{"formula": "orthorhombic Ta3N5 (tantalum(V) nitride)", "sg": "Cmcm, no. 63", "case": "interstitial Cl", "xc": "r2SCAN meta-GGA", "nearest-neighbour Cl–Ta distance, charge state -1 [Å]": 2.49}